crystal	space group	case	functional	result
WHfC2	No. 166	-	DFT (r2SCAN)	DOS near E_F (about ±0.2 eV) 0.262 states/eV per atom; average v_F 6.419 10⁵ m/s
Au6AgRbS4	No. 8	-	DFT (PBE)	lattice parameter a 17.22 Å; length of lattice vector c 8.659 Å; crystal density 7.452 g/cc; mean distance to the closest neighbouring atom 2.455 Å; cell angle beta (conventional cell) 90.22 °; shortest Ag nearest-neighbour distance 2.483 Å
ordered Si0.375Ge0.625	No. 215	-	GFN1-xTB (tight binding)	volume 23.4 A^3/atom
ordered Pd2Ge0.5Si0.5	No. 187	P = 6 GPa	DFT (PBE)	volume 14.4 A^3/atom